Computed values

CdO7Si2Ti (#5) by r2SCAN -> calculated band-gap energy 3.22 eV
Cd2HgSeTe2 (P3m1) by mBJ -> calculated band-gap energy 0.51 eV
IMgScTe2 (#119) by LDA -> calculated band-gap energy 0.71 eV
Ge2Si (Imm2), at 4 GPa by LDA -> calculated band-gap energy 0.40 eV